one Mo atom on free-standing pristine monolayer 1T-SnS2; RPBE on r2SCAN+rVV10 geometries (remark: the same calculation in r2SCAN+rVV10 missed its lab check; a lower state that displaces an atom of the sheet isn't counted); E$_{ads}$ at the most favorable site, referenced to the isolated atom, positive for binding: 4.63 eV